{"compound": "WNbS2Se2", "space_group": "P3m1, No. 156", "system": "neutral lithium interstitial, 24-atom cell, from the pure elements", "method": "LDA", "remark": "doubtful: it includes the strain energy of another functional's geometry", "ΔE_f [eV]": -2.16}
{"compound": "GeSi2C2Sn", "space_group": "P3m1, No. 156", "system": "neutral tin monovacancy, 24-atom cell, from the pure elements", "method": "PBEsol", "ΔE_f [eV]": 3.74}
{"compound": "In5P2As2Sb", "space_group": "Cm, No. 8", "system": "neutral indium monovacancy (site 5 of 5), 30-atom cell, from the pure elements", "method": "PBE", "remark": "doubtful: it includes the strain energy of another functional's geometry", "ΔE_f [eV]": 0.53}
{"compound": "Sn2SSeTe2", "space_group": "P3m1, No. 156", "system": "neutral tin-on-tellurium antisite defect (site 2 of 2), 24-atom cell, from the pure elements", "method": "SevenNet-l3i5 (machine-learned potential)", "remark": "doubtful: it includes the strain energy of another functional's geometry", "ΔE_f [eV]": -0.50}
{"compound": "ordered In0.5Al0.5P", "space_group": "P-4m2, No. 115", "system": "neutral phosphorus-on-aluminum antisite defect, 32-atom cell, from the pure elements", "method": "PBE", "ΔE_f [eV]": 3.00}
{"compound": "ordered MgS0.8Te0.2", "space_group": "R-3m, No. 166", "system": "neutral copper interstitial, 30-atom cell, from the pure elements", "method": "PBE", "remark": "doubtful: it includes the strain energy of another functional's geometry", "ΔE_f [eV]": 2.52}
{"compound": "ceria (CeO2)", "system": "neutral native oxygen interstitial, 24-atom cell, Ce-rich", "method": "PBEsol", "ΔE_f [eV]": 7.01}
{"compound": "KZnAs", "space_group": "P63/mmc", "system": "neutral As-on-Zn antisite, 24-atom cell, from the pure elements", "method": "PBEsol", "ΔE_f [eV]": 1.32}
{"compound": "K2Sb2HfS6", "space_group": "P-3, No. 147", "system": "neutral native antimony interstitial, 33-atom cell, from the pure elements", "method": "PET-OMAD-S (machine-learned potential)", "ΔE_f [eV]": 2.37}
{"compound": "GeSi5", "space_group": "I-4m2, No. 119", "system": "neutral germanium monovacancy, 30-atom cell, Si-rich", "method": "PBE", "ΔE_f [eV]": 3.44}
{"compound": "In2GaAlAs4", "space_group": "Pmm2, No. 25", "system": "neutral aluminum monovacancy, 32-atom cell, from the pure elements", "method": "PET-OMat-S (machine-learned potential)", "ΔE_f [eV]": 3.35}
{"compound": "Cu2ZnO4", "space_group": "Fddd, No. 70", "system": "neutral fluorine interstitial, 28-atom cell, from the pure elements", "method": "PBE", "ΔE_f [eV]": 0.51}
{"compound": "SnPt3S4Se4", "space_group": "P2/m, No. 10", "system": "neutral sulfur-on-platinum antisite defect (site 3 of 3), 24-atom cell, from the pure elements", "method": "r²SCAN", "remark": "doubtful: it includes the strain energy of another functional's geometry", "ΔE_f [eV]": 3.21}
{"compound": "BN", "space_group": "Fmm2, No. 42", "system": "neutral hydrogen interstitial, 24-atom cell, N-rich", "method": "rev-vdW-DF2", "ΔE_f [eV]": 3.15}
{"compound": "Sc2BiO4Cl", "space_group": "P4/mmm, No. 123", "system": "neutral lithium interstitial, 32-atom cell, from the pure elements", "method": "PBEsol", "ΔE_f [eV]": 0.03}
{"compound": "Ag", "system": "neutral vacancy, 27-atom cell, from the pure elements", "observed": "Ag (Fm-3m): vacancy formation energy 1.09 eV (single vacancy, bulk and X-ray expansion)", "method": "PET-OMat-S (machine-learned potential)", "ΔE_f [eV]": 0.72}